Calculated properties

formula & system & functional & remark & electronic energy of the singlet relative to the triplet [eV] \\
\hline
gaseous MoBr2(CO)4 & name: dibromotetracarbonylmolybdenum & PBE0-D3(BJ)//ωB97X-D3(BJ) & the singlet is spin-contaminated, so the true gap is probably about twice this & 0.22 \\
gaseous BH(PH3) & name: hydrido(phosphine)boron & PBE0-D3(BJ)//ωB97X-D3(BJ) & - & 0.32 \\
gaseous NiF(dmamp) & name: (1-dimethylamino-2-methyl-2-propoxo)fluoronickel & r²SCAN-D4//ωB97X-D3(BJ) & the singlet is spin-contaminated, so the true gap may differ much & 0.41 \\
gaseous ReOF3 & name: trifluorooxorhenium & ωB97M-V//ωB97X-D3(BJ) & the singlet is spin-contaminated, so the true gap may differ much & 0.21 \\
gaseous TaCl2Br & name: bromodichlorotantalum & ωB97M-V//ωB97X-D3(BJ) & the singlet is spin-contaminated, so the true gap may differ much; a ground state's spin is unsure & -0.04 \\
gaseous ScBr & name: scandium monobromide & ωB97M-V//ωB97X-D3(BJ) & the singlet is spin-contaminated, so the true gap may differ much; a ground state's spin is unsure & -0.06 \\
gaseous Nb(SH)2⁺ & triplet, cation of: bis(sulfanyl)niobium & PBE0-D3(BJ)//ωB97X-D3(BJ) & the singlet is spin-contaminated, so the true gap is probably about twice this & 0.28 \\
gaseous TaCl(NH2)⁻ & triplet, anion of: amidochlorotantalum & PBE0-D3(BJ)//ωB97X-D3(BJ) & the singlet is spin-contaminated, so the true gap is probably about twice this; a ground state's spin is unsure & 0.23 \\
gaseous Ti(NMe2)⁻ & triplet, anion of: (dimethylamido)titanium & PBE0-D3(BJ)//ωB97X-D3(BJ) & the singlet is spin-contaminated, so the true gap is probably about twice this & 0.42 \\
gaseous BMe(PH3) & name: methyl(phosphine)boron & PBE0-D3(BJ)//ωB97X-D3(BJ) & a ground state's spin is unsure & 0.28 \\
gaseous IrBr(CO) & name: bromo(carbonyl)iridium & r²SCAN-D4//ωB97X-D3(BJ) & the singlet is spin-contaminated, so the true gap is probably about twice this & 0.24 \\
gaseous SbI2⁻ & triplet, anion of: antimony diiodide & ωB97M-V//ωB97X-D3(BJ) & a ground state's spin is unsure & -0.04 \\
gaseous Bi(OH) & name: hydroxobismuth & B2GP-PLYP-D3(BJ)//ωB97X-D3(BJ) & the singlet is spin-contaminated, so the true gap is probably about twice this & 0.29 \\
gaseous WCl4 & name: tungsten tetrachloride & ωB97M-V//ωB97X-D3(BJ) & the singlet is spin-contaminated, so the true gap is probably about twice this & 0.31 \\
gaseous PdOF⁺ & triplet, cation of: fluorooxopalladium & r²SCAN-D4//ωB97X-D3(BJ) & the singlet is spin-contaminated, so the true gap is probably about twice this & 0.37 \\
gaseous MoOBr2 & name: dibromooxomolybdenum & r²SCAN-D4//ωB97X-D3(BJ) & the singlet is spin-contaminated, so the true gap is probably about twice this & 0.18 \\